gaseous SiH2Et, name: ethyldihydridosilicon by ωB97M-V//ωB97X-D3(BJ) -> Si 3p share of the orbital emptied by vertical ionization 77 %, Si 3s share of the orbital emptied by vertical ionization 8 %, H 1s share of the orbital emptied by vertical ionization 6 %, C 2p share of the orbital emptied by vertical ionization 6 %, root-mean-square radius of the orbital emptied by vertical ionization 1.7 Å
gaseous Si(SiCl3), name: (trichlorosilyl)silicon by ωB97M-V//ωB97X-D3(BJ) -> Si 3p share of the orbital emptied by vertical ionization 86 %, Cl 3p share of the orbital emptied by vertical ionization 8 %, share of the orbital emptied by vertical ionization that lies outside the free atoms' occupied shells 6 %, root-mean-square radius of the orbital emptied by vertical ionization 1.8 Å
gaseous Si(NiPr2), name: (diisopropylamido)silicon by ωB97M-V//ωB97X-D3(BJ) -> Si 3p share of the orbital emptied by vertical ionization 93 %, root-mean-square radius of the orbital emptied by vertical ionization 1.8 Å
gaseous SiI, name: iodosilylidyne radical by ωB97M-V//ωB97X-D3(BJ) -> Si 3p share of the orbital emptied by vertical ionization 83 %, I 5p share of the orbital emptied by vertical ionization 14 %, root-mean-square radius of the orbital emptied by vertical ionization 1.8 Å
gaseous SiMe(SH), name: methyl(sulfanyl)silicon by ωB97M-V//ωB97X-D3(BJ) -> Si 3p share of the orbital emptied by vertical ionization 41 %, Si 3s share of the orbital emptied by vertical ionization 27 %, S 3p share of the orbital emptied by vertical ionization 14 %, C 2p share of the orbital emptied by vertical ionization 9 %, share of the orbital emptied by vertical ionization that lies outside the free atoms' occupied shells 4 %, root-mean-square radius of the orbital emptied by vertical ionization 1.8 Å
gaseous In(SiH3)3, name: tris(silyl)indium by ωB97M-V//ωB97X-D3(BJ) -> Si 3p share of the orbital emptied by vertical ionization 57 %, In 5p share of the orbital emptied by vertical ionization 21 %, H 1s share of the orbital emptied by vertical ionization 13 %, Si 3s share of the orbital emptied by vertical ionization 4 %, share of the orbital emptied by vertical ionization that lies outside the free atoms' occupied shells 6 %, root-mean-square radius of the orbital emptied by vertical ionization 2.4 Å
gaseous SiH2(OMe2), name: (dimethyl ether)dihydridosilicon by ωB97M-V//ωB97X-D3(BJ) -> Si 3p share of the orbital emptied by vertical ionization 62 %, Si 3s share of the orbital emptied by vertical ionization 23 %, H 1s share of the orbital emptied by vertical ionization 11 %, root-mean-square radius of the orbital emptied by vertical ionization 1.6 Å
gaseous SiH2(AsH3), name: (arsine)dihydridosilicon by ωB97M-V//ωB97X-D3(BJ) -> Si 3p share of the orbital emptied by vertical ionization 59 %, Si 3s share of the orbital emptied by vertical ionization 24 %, H 1s share of the orbital emptied by vertical ionization 13 %, root-mean-square radius of the orbital emptied by vertical ionization 1.7 Å
gaseous SiMe3, name: trimethylsilyl radical by ωB97M-V//ωB97X-D3(BJ) -> Si 3p share of the orbital emptied by vertical ionization 65 %, Si 3s share of the orbital emptied by vertical ionization 11 %, H 1s share of the orbital emptied by vertical ionization 11 %, C 2p share of the orbital emptied by vertical ionization 7 %, root-mean-square radius of the orbital emptied by vertical ionization 1.7 Å
gaseous SiH2Ph, name: dihydrido(phenyl)silicon by ωB97M-V//ωB97X-D3(BJ) -> Si 3p share of the orbital emptied by vertical ionization 66 %, C 2p share of the orbital emptied by vertical ionization 20 %, Si 3s share of the orbital emptied by vertical ionization 8 %, H 1s share of the orbital emptied by vertical ionization 5 %, root-mean-square radius of the orbital emptied by vertical ionization 2.1 Å
gaseous SiBr, name: bromosilylidyne radical by ωB97M-V//ωB97X-D3(BJ) -> Si 3p share of the orbital emptied by vertical ionization 85 %, Br 4p share of the orbital emptied by vertical ionization 12 %, root-mean-square radius of the orbital emptied by vertical ionization 1.8 Å
gaseous SiPh, name: phenylsilicon by ωB97M-V//ωB97X-D3(BJ) -> Si 3p share of the orbital emptied by vertical ionization 95 %, root-mean-square radius of the orbital emptied by vertical ionization 1.7 Å
gaseous SiH2(NEtMe), name: (ethylmethylamido)dihydridosilicon by ωB97M-V//ωB97X-D3(BJ) -> Si 3p share of the orbital emptied by vertical ionization 52 %, N 2p share of the orbital emptied by vertical ionization 22 %, Si 3s share of the orbital emptied by vertical ionization 11 %, H 1s share of the orbital emptied by vertical ionization 11 %, root-mean-square radius of the orbital emptied by vertical ionization 1.8 Å
gaseous SiCl2(NCO), name: dichloro(isocyanato)silicon by ωB97M-V//ωB97X-D3(BJ) -> Si 3p share of the orbital emptied by vertical ionization 33 %, Si 3s share of the orbital emptied by vertical ionization 25 %, Cl 3p share of the orbital emptied by vertical ionization 25 %, N 2p share of the orbital emptied by vertical ionization 6 %, share of the orbital emptied by vertical ionization that lies outside the free atoms' occupied shells 4 %, root-mean-square radius of the orbital emptied by vertical ionization 1.9 Å
gaseous SiMe(CF3), name: methyl(trifluoromethyl)silicon by ωB97M-V//ωB97X-D3(BJ) -> Si 3p share of the orbital emptied by vertical ionization 47 %, Si 3s share of the orbital emptied by vertical ionization 24 %, C 2p share of the orbital emptied by vertical ionization 12 %, F 2p share of the orbital emptied by vertical ionization 6 %, H 1s share of the orbital emptied by vertical ionization 4 %, share of the orbital emptied by vertical ionization that lies outside the free atoms' occupied shells 4 %
gaseous SiH(NMe2), name: (dimethylamido)hydridosilicon by ωB97M-V//ωB97X-D3(BJ) -> Si 3p share of the orbital emptied by vertical ionization 52 %, Si 3s share of the orbital emptied by vertical ionization 27 %, H 1s share of the orbital emptied by vertical ionization 14 %, root-mean-square radius of the orbital emptied by vertical ionization 1.6 Å
gaseous SiH(NsBu2), name: (di-sec-butylamido)hydridosilicon by ωB97M-V//ωB97X-D3(BJ) -> Si 3p share of the orbital emptied by vertical ionization 52 %, Si 3s share of the orbital emptied by vertical ionization 27 %, H 1s share of the orbital emptied by vertical ionization 14 %, root-mean-square radius of the orbital emptied by vertical ionization 1.7 Å
gaseous SiMe2(iPr), name: isopropyldimethylsilicon by ωB97M-V//ωB97X-D3(BJ) -> Si 3p share of the orbital emptied by vertical ionization 68 %, Si 3s share of the orbital emptied by vertical ionization 10 %, C 2p share of the orbital emptied by vertical ionization 10 %, H 1s share of the orbital emptied by vertical ionization 8 %, root-mean-square radius of the orbital emptied by vertical ionization 1.8 Å
gaseous Si(NMe2), name: (dimethylamido)silicon by ωB97M-V//ωB97X-D3(BJ) -> Si 3p share of the orbital emptied by vertical ionization 95 %, root-mean-square radius of the orbital emptied by vertical ionization 1.7 Å